Formula, Case, Functional, Remark, Binding energy E_b of the hafnium 4f7/2 level with respect to the vacuum level of the surface without adsorbates (calibrated to one measured line) [eV]
(2×1)-reconstructed Si(100) surface with each dimer atom capped by one F, "Hf atom (in C9H17HfN2; bonded to 2 N and 5 C, and to F of the surface) of reacted HfCp(NMe2)3 (split into C9H17FHfN2 (with F from the slab, with no bond to the surface) and C2H6N (on Si)), at a coverage of 0.85/nm²", HSE06 ΔSCF on r2SCAN+rVV10 geometries, "its lab check passed, but had no case like this; its calibration, in a metal, may not carry over; other products may be lower; less sure for a transition metal in a compound", 21.45